Compound & Space group & System & Theory & Average nearest-neighbor distance [Å] & z$_{max}$ − z$_{min}$ of the slab's atomic positions [Å] & min. internuclear distance [Å] \\
\hline
LaPd6Te2 & I4mm & (100) surface, 4.1 Å film & DFT-r2SCAN & 2.683 & 3.436 & 2.612 \\
La3Ag3In & P-1 & (001) surface, 14.6 Å film & DFT-r2SCAN & 2.964 & 12.43 & 2.762 \\